{"compound": "Zn₂SnO₄ (dizinc stannate)", "space_group": "Imma", "method": "HSE06", "computed band gap [eV]": 1.71}
{"compound": "Pb₃SnS₃Se", "space_group": "R3m", "method": "HISS", "remark": "doubtful: the cell may not be fully relaxed", "computed band gap [eV]": 0.68}